DFT results

| compound | space group | system | method | lowest zone-center optical phonon frequency (negative if imaginary) [cm^-1] |
|---|---|---|---|---|
| AuInO2 | R-3m | on the lattice of AgInO2 | MACE-MPA-0 (machine-learned potential) | 83.98 |